Simulation summary

Q: What does r2SCAN molecular dynamics give for the recoil ejection of N from the surface of initially bare Mo(110), then modified (added N: 3.6 per nm²) (kick along the outward normal to the N atom, which has 3 N-Mo bonds to the surface and is outermost, 0.84 nm² cell at 0 K) (remark: not checked against measurements)?
A: The outward E_kin of N after escape (estimate for 7.295 eV recoil) is 0.17 eV and the outward E_kin of N after escape (estimate for 9.981 eV recoil) is 2.95 eV.